Calculated properties

Task: estimate the PBEsol on HSE06 geometries result for a manganese dopant on a titanium site in tetragonal strontium titanium oxide (charge -2, spin 5/2, about Ci symmetry, nucleus: Mn with 6 O at 2.08 to 2.09 Å, part of the defect and with the most spin) (remark: not checked against measurements; some of the distortion may be the host's own).
Answer: quadrupole coupling eQVzz/h of ⁵⁵Mn -7.04 MHz

Task: estimate the DD-PBE0 on HSE06 geometries result for Mn on Ga's site next to S on N's site in wurtzite GaN (P63mc) (charge 0, spin 5/2, about Cs symmetry, nucleus: Mn with 3 N at 2.02 to 2.03 Å and 1 S at 2.33 Å, part of the defect and with the most spin) (remark: not checked against measurements).
Answer: quadrupole coupling eQVzz/h of ⁵⁵Mn 70.0 MHz

Task: estimate the PBEsol on HSE06 geometries result for a manganese dopant on a titanium site in rutile (titania) (charge -2, spin 5/2, about D2h symmetry, nucleus: Mn with 6 O at 2.07 to 2.11 Å, part of the defect and with the most spin) (remark: not checked against measurements).
Answer: quadrupole coupling eQVzz/h of ⁵⁵Mn 12.5 MHz